Q: What does rev-vdW-DF2 give for the reaction Ni(tmeda)Cl2* → Ni(tmeda)Cl* + Cl* on Al/Ni-terminated NiAl(110) precovered with 6.1 Cl per nm² (1.64 nm² cell, tmeda: tetramethylethylenediamine) (remark: this method missed its lab check on clean surfaces' barriers; the barrier may be too high, as the path starts above the reactants' lowest state; the layer rearranges into a higher form than its reference, and a lower one may exist; the search may have missed a lower arrangement of the layer; any barrier to entering the layer is left out; no saddle was found on the path)?
A: The E_max(proposed path) − E(gas-phase reactant) is -1.29 eV.

Task: estimate the LAK on r2SCAN geometries result for a Ga atom (bonded to 5 O; 2.46 Å from the defect) at interstitial H (charge -1; as a hydroxyl; nearest metals Zn at 2.2 Å, Zn at 2.4 Å, Ga at 2.5 Å, Ga at 3.0 Å and Ga at 3.0 Å) in a-GaZnO (Ga:Zn = 1:1) (remark: such values missed their lab check; a learned potential made the glass; metals trap two of the electrons; includes a lasting rearrangement of the glass).
Answer: nuclear quadrupole coupling constant C_Q of ⁷¹Ga 24.1 MHz

Q: What does r2SCAN+rVV10 give for the reaction GaCl3(g) → GaCl2* + Cl* (dissociative adsorption; GaCl2 goes to the Ge rest atom and Cl to the Ge adatom) at an adatom and the nearest rest atom (bare Ge and bare Ge) on clean Ge(111)-2×2 with adatoms (1.66 nm² cell)?
A: The d(Ga–Ge) at the TS (bond formed) is 2.41 angstrom, the d(Cl–Ge) at the TS (bond formed) is 2.23 angstrom, the transition-state interatomic distance of the Ga–Cl bond broken in the reaction is 3.55 angstrom and the lower-bound estimate of the transition structure's imaginary frequency is 43 cm⁻¹.

Task: estimate the ωB97M-V//ωB97X-D3(BJ) result for gaseous YCp2(SH) (name: bis(cyclopentadienyl)(sulfanyl)yttrium).
Answer: Y-centred 4d character of the orbital holding the additional electron in the structurally relaxed anion 47 %, Y-centred 5s character of the orbital holding the additional electron in the structurally relaxed anion 24 %, C-centred 2p character of the orbital holding the additional electron in the structurally relaxed anion 11 %, added-electron orbital character not attributable to occupied free-atom shells (geometry-optimized anion) 17 % and √⟨r²⟩ of the excess-electron orbital at the anion's equilibrium structure 2.5 angstrom

Task: estimate the HSE06 at r2SCAN's lattice result for Si on Ga's site next to Te on P's site in zinc-blende GaP in F-43m (charge 0, C3v symmetry, local vibrational mode: the 3rd highest of 3, mostly of atoms other than the defect's Si, in a phonon gap) (remark: its lab check passed, but had no case like this).
Answer: harmonic frequency calculated in the 64-atom host supercell with one k-point 309 cm⁻¹

Task: estimate the r2SCAN ΔSCF result for an O atom (of a hydroxyl; neighbours Zn at 1.99 Å (which has 4 O), In at 2.17 Å (6 O), Ga at 2.27 Å (5 O); H at 0.982 Å; 0.98 Å from the defect) at interstitial H (charge +1; as a hydroxyl; nearest metals Zn at 2.3 Å, Ga at 2.6 Å, Ga at 2.7 Å, In at 2.9 Å and Zn at 2.9 Å) in amorphous InGaZnO_x (In/Ga/Zn molar ratio 1/1/4) (remark: a learned potential made the glass; without the cell's charged background, about 0.2 eV higher per unit of positive charge).
Answer: O 1s core-level shift (CLS) from the mean O binding energy in the pristine film 1.10 eV

Q: What does r2SCAN ΔSCF on HSE06 geometries give for a Si atom (bonded to 3 N at 1.76 to 2.03 Å; 3.7 Å from the defect's centre; 5.4 Å into the amorphous Si3N4 from the other interface) at an N vacancy (charge -3; 5.8 Å into the amorphous Si3N4 from the interface) in a stack of SiO2 film on Si3N4 (remark: atoms' shifts narrowly missed their lab check; one small model of the interface; atoms move off their sites; a lower structure may be missing; the frozen core made Si's shifts 12% too large in test molecules)?
A: The Si 2p binding energy shift relative to the average inside the defect-free amorphous Si3N4 is -2.91 eV.

Task: estimate the r2SCAN+rVV10 result for one adsorbed Ag atom on a (110)-oriented Mo substrate compressed by 1.5% along both in-plane directions.
Answer: d_min(adatom–Mo) at the saddle point of the lowest-energy hopping path 2.70 angstrom, Δz from the clean surface's topmost atom, at the saddle point of the hop with the lowest activation energy 2.30 angstrom, Bader charge at the transition state for the most favourable hop -0.20 e and absolute Hirshfeld spin moment of the adatom at the saddle point of the easiest hop 0.00 Bohr magnetons

Q: What does rev-vdW-DF2//r2SCAN+rVV10 give for the etch step (*O)2SiF2 + NF3(g) → (*O)SiF3 + *ONF2 (NF3 breaking the Si-O back bond) on a-SiO2 surface at a coverage of 4.1 F nm⁻² (at the Si that starts bonded to F at 1.56, F at 1.58, O at 1.60 and O at 1.61 Å, whose 1.61 Å bond breaks, 1.45 nm² cell) (remark: r2SCAN+rVV10 missed its lab check on barriers; a lower path may exist; one patch of a glass that a learned potential made; one site of one small amorphous model; the surface is metastable, as it has a lower form)?
A: The activation barrier relative to the adsorbed reactants is 1.87 eV, the ΔETS vs. isolated reactants is 1.62 eV, the reverse barrier is 1.83 eV and the ΔE‡_overall (maximum of Ej − Ei with state j after state i) is 1.87 eV.

Task: estimate the harmonic transition-state theory on r2SCAN+rVV10//rev-vdW-DF2 result for the reaction IrO(EtCp)* → Ir(EtCp)* + O* on Ir(100) (remark: the same calculation in rev-vdW-DF2 missed its lab check on barriers; an adsorbate's ring lies on the surface, and has nearly left its metal).
Answer: log10 of the rate constant of the forward reaction in s⁻¹ at 200 °C 7.4, log10 of the rate constant of the forward reaction in s⁻¹ at 300 °C 8.3 and log10 of the rate constant of the forward reaction in s⁻¹ at 400 °C 8.9

Q: What does r2SCAN+rVV10 give for wurtzite GaN alloyed with Be and Si at 16.7% and 16.7% of the cation sites, respectively (stress-free, one quasi-random Ga32Be8Si8N48 cell, uniform polarization reversal through the layered hexagonal structure)?
A: The volume per cation at the transition state is 20.59 Å3, the c/a ratio at the transition state is 1.469 and the calculated electronic band gap (at the transition state) is 2.12 eV.

Q: What does PBEsol on HSE06 geometries give for a Nb-for-Zr substitution adjacent to H in an interstitial position in monoclinic ZrO2 in P21/c (charge -1, spin 1/2, about C1 symmetry, nucleus: O with 3 Zr at 2.13 to 2.23 Å and 1 Nb at 2.24 Å, 2.24 Å from the atom with the most spin)?
A: The a_iso(¹⁷O) is 0.89 MHz, the ¹⁷O anisotropic hfi parameter (A∥ − a)/2 is -3.08 MHz, the ¹⁷O quadrupolar coupling constant CQ is -1.36 MHz and the net spin within the atom's Voronoi cell is 0.029 electrons.

Q: What does HSE06 give for a Si dangling bond (backed by three C) with added NH2 near the interface of Al2O3 on 4H-SiC(0001) (0.9 Å into the 4H-SiC from interface 1, the Si face, (0001), of 4H-SiC against Al2O3) (remark: one site in one model; the site was built around H, so may be tight; a lower structure may be missing; the passivant also bonds to other atoms; its depth differs with its charge; not checked against measurements)?
A: The passivation reaction energy (negative if exothermic) exchanging atoms with N2 molecules and H2 molecules (Fermi level at mid-gap of 4H-SiC) is -2.17 eV and the passivation energy E_pass (NH3 in, 1/2 H2 out, negative = exothermic) at midgap Fermi level of 4H-SiC is -1.06 eV.

Task: estimate the DD-r2SCAN result for a Hf-for-Y substitution adjacent to a N-for-O substitution in cubic Y2O3 (in its lowest form at each charge) (remark: not checked against measurements).
Answer: P_min (q = 0), lowest principal value of the elastic dipole tensor Pij (P > 0 for expansion) -7.3 eV, median of the three elastic dipole tensor eigenvalues for the defect with charge 0 (positive when the crystal tends to expand) -6.7 eV and highest principal component of the elastic dipole tensor, P_max (charge state 0, positive for expansion of the host) -2.8 eV

Task: estimate the r2SCAN on HSE06 geometries result for a Fe-for-Si substitution in 3C-SiC (3C polytype, charge +1, spin 1/2, about D2d symmetry, nucleus: Si with 4 C at 1.88 to 1.89 Å, 4.36 Å from the atom with the most spin, mean of 2 alike) (remark: the ground state is unsure; may be spin-contaminated; the isotropic part lacks core polarization).
Answer: Fermi-contact hyperfine coupling a for silicon-29 -0.91 MHz and ²⁹Si dipolar hyperfine coupling T (A∥ = a_iso + 2T) -0.24 MHz

Q: What does LAK with a full core hole on r2SCAN geometries give for the O atom (of those within 4 Å) whose 1s level changes most at an O vacancy (charge 0) in a-InZnO (In:Zn = 2:1) (remark: such values missed their lab check; a learned potential made the glass; some sites may ionize in a larger cell; some sites aren't minima in HSE06; some sites include a lasting rearrangement of the glass)?
A: The mean change in the O K-edge absorption threshold of each atom on introducing the defect, over the 7 O atoms bonded to 3 In is -0.48 eV, the O K-edge onset shift relative to the same atom without the defect, averaged over the 6 sites bonded to 3 In and 1 Zn is -0.13 eV, the mean change in the O K-edge absorption threshold of each atom on introducing the defect, over the 5 O atoms bonded to 4 In is -0.40 eV, the shift of the intensity-weighted mean energy of the oxygen K-edge absorption from the same atom's defect-free value, averaged across 23 sites is -0.10 eV, the change in centroid energy of an atom's O K-edge absorption on introducing the defect, lowest of 23 sites is -0.43 eV and the shift in the centre of gravity of the O K-edge absorption with respect to the same atom in the absence of the defect, maximum across 23 sites is 0.13 eV.

Task: estimate the r2SCAN with HSE06 band edges result for interstitial Si in Ga7AlAs8 in F-43m (an ordered alloy) (remark: a lower state may be missing; spin-orbit coupling matters here, and is left out).
Answer: (2+/0) CTL above the VBM 0.83 eV and (2+/0) CTL below the CBM 0.66 eV

Task: estimate the LAK with a full core hole on r2SCAN geometries result for an O atom (of a hydroxyl; neighbours Ga at 1.93 Å (which has 4 O), Zn at 2.07 Å (4 O), Zn at 2.31 Å (5 O); H at 0.969 Å; 0.97 Å from the defect) at interstitial H (charge +1; as a hydroxyl; nearest metals Ga at 2.5 Å, Zn at 2.6 Å, Zn at 2.9 Å, Zn at 2.9 Å and Zn at 3.0 Å) in a-GaZnO (Ga:Zn = 1:5) (1 eV broadening, energy scale calibrated to ZnO's measured peak) (remark: not checked against measurements; a learned potential made the glass).
Answer: O K-edge XANES peak height (absolute cross section, peak 1 of 3) 1.17 Mb, maximum cross-section σ_max of O K-edge absorption peak 2 of 3 0.81 Mb and O K-edge XANES peak cross-section (peak 3 of 3) 0.38 Mb

Task: estimate the optB86b-vdW on r2SCAN geometries result for Co migration by the vacancy mechanism in CuAl2 in I4/mcm (starting from Co on Al's site and a vacancy of Al, whose lowest pair has Co moved to Cu's site) (remark: the same calculation in r2SCAN missed its lab check).
Answer: activation energy for diffusion with a frozen-in vacancy concentration 0.64 eV

Q: What does RPBE on r2SCAN geometries give for a Cr-for-Hf substitution in HfN in Fm-3m?
A: The μ(Cr) is 2.87 Bohr magnetons.

Task: estimate the transition-state theory on RPBE with r2SCAN+rVV10's prefactor result for a single Ag adatom at an A step (with a square microfacet) of Al(111) (remark: the same calculation in r2SCAN+rVV10 missed its lab check on barriers; the prefactor is assumed, and may be tenfold off).
Answer: kex,down per path (T = 25 °C) 2.2e+10 s⁻¹ and kex,down per path (T = 100 °C) 5e+10 s⁻¹

Task: estimate the PBEsol result for the band of the bend of OH bonded to two Hf (the higher in wavenumber of 2 such; one mode per cell) at the reacting site after the step O-H* + ZrCl4 → O-ZrCl3* + HCl on hydroxylated m-HfO2(-111) (2.3 terminal OH and 2.3 μ-OH per nm²) (1.3 nm² cell) (remark: such values missed their lab check in r2SCAN+rVV10; the product may have lower forms).
Answer: band position (harmonic approximation) 1151 cm⁻¹

Q: What does r2SCAN give for an O atom (bonded to 3 In and 1 Ga; 2.56 Å from the defect) at an O vacancy holding two H (charge 0; as two H on metals; the missing O was bonded to 1 In and 2 Ga; nearest metals Ga at 2.0 Å, In at 2.1 Å, Ga at 2.5 Å, In at 3.0 Å and Ga at 3.4 Å) in amorphous InGaZnO_x (In/Ga/Zn molar ratio 2/3/1) (remark: not checked against measurements; a learned potential made the glass; with the core hole its sign may differ)?
A: The O 1s binding energy shift without final-state effects, relative to the O average in the defect-free film is 0.37 eV and the initial-state contribution to the O 1s binding energy shift, referenced to the same atom with no defect present is 0.33 eV.

Task: estimate the r2SCAN result for polar o-Hf0.5Zr0.5O2 co-doped on the cation sublattice with Y (6.25%) and Ta (6.25%) ((001) film at 0% biaxial strain, one quasi-random Hf14Zr14Y2Ta2O64 cell, uniform polarization reversal through the tetragonal structure) (remark: not checked against measurements).
Answer: ferroelectric switching barrier 55.7 meV per formula unit, ΔE between final and initial polarization states, E_final − E_initial, with dopants kept on their original sites -4.4 meV per formula unit and switched charge density along c divided by two (Ps) 50.8 μC/cm2

Task: estimate the TASK result for a Si vacancy near the interface of Si3N4 on Si(111) (4.6 Å into the Si from interface 1, at a site bonded to 4 Si) (remark: one site in one model; a nearby site is lower; a lower state of another sort isn't counted; the same calculation in HSE06 missed its lab check).
Answer: (0/-1) charge transition level above the Si VBM 0.65 eV

Task: estimate the r2SCAN result for a B-for-Be substitution adjacent to a B-for-Be substitution in bromellite (BeO) (charge 0, C1 symmetry, atom: the defect's B with the longer distance to its nearest O, with 3 O and 1 B as neighbours).
Answer: Einstein frequency along the stiffest axis (all other atoms fixed) 929 cm⁻¹, single-atom vibrational frequency along the axis of intermediate stiffness with all other atoms frozen 785 cm⁻¹ and Einstein-oscillator wavenumber ν̃_E for one atom vibrating along its axis of smallest force constant in an otherwise rigid lattice 628 cm⁻¹

Task: estimate the r2SCAN+rVV10 result for the reaction Si-CH3 + H2S → Si-SH + CH4 of one molecule with one Si-CH3 bond in low-k organosilicate glass (SiCOH) with a 1:1 CH3:Si ratio (Si22C22O33H66 supercell) (at one 1.85 Å bond picked for a low transition state, with the attacked Si bonded to 2 O and 2 C, and the leaving C to 3 H and 1 Si at angles of 111°, 111° and 113° to the bond) (remark: this method missed its lab check on reaction energies; the glass is a bond-switching model).
Answer: reaction free energy ΔG (T = 25 °C, p = 1 bar for each gas, byproduct desorbed into the gas) -0.59 eV, reaction free energy ΔG (T = 400 °C, p = 1 bar for each gas, byproduct desorbed into the gas) -0.54 eV and reaction free energy ΔG (T = 900 °C, p = 1 bar for each gas, byproduct desorbed into the gas) -0.46 eV

Task: estimate the rev-vdW-DF2 result for SiHCl3/CH2CHCH2-covered δ-Ni2Si(100) (b < a < c, Ni-terminated, 2.9 CH2CHCH2/nm²) (1.05 nm² cell) (remark: this method missed its lab check on clean surfaces; the layer rearranges into a higher form than its reference, and a lower one may exist; a pose with a barely broken bond is lower; an adsorbed state may be short-lived; it may split as it lands).
Answer: change in adsorption energy relative to the clean surface (positive = weaker binding) 0.90 eV

Task: estimate the r2SCAN+rVV10 result for initially adsorbate-free monoclinic WO3(001) after uptake of 2.8 HCl per nm² (1.08 nm² cell).
Answer: mean net atomic charge (Bader) before modification, surface O that gains 1 added H neighbours -0.80 e and mean Bader charge of surface O bonded to 1 added H, after modification -1.08 e

Q: What does ωB97X-D3(BJ) give for the transition state of the gas-phase protolysis Ti(CH3)2Cp2 + HCOOH → Ti(HCOO)(CH3)2Cp + CpH (singlet path)?
A: The Ti···C separation in the bond undergoing cleavage is 2.46 angstrom, the Mayer bond order of the breaking Ti–C bond is 0.68, the H···O separation in the bond undergoing cleavage is 1.24 angstrom, the Mayer bond order of the breaking H–O bond is 0.45, the r(Ti–O) for the bond being formed is 2.02 angstrom and the MBO of the forming Ti–O bond is 0.44.

Q: What does optB88-vdW//rev-vdW-DF2 give for the reaction CH2C(CH2)NH2* → CH2C(CH2)NH* + H* on Ni/Si-terminated NiSi(010) (axes b < a < c) (remark: the same calculation in rev-vdW-DF2 missed its lab check)?
A: The forward activation barrier from the adsorbed reactant is 0.88 eV.

Task: estimate the r2SCAN+rVV10 on rev-vdW-DF2 geometries result for an ordered monolayer of the amine C10H6F17N (R-NH2 → RNH2*, R = 1H,1H,2H,2H-perfluorodecyl) on bare Pt(111) (2.5 molecules per nm², 1 per cell) (remark: not checked against measurements).
Answer: reaction energy per molecule relative to the uncoated surface and gas-phase molecules (negative = favorable) -2.37 eV and work function of the unfunctionalized surface 5.84 eV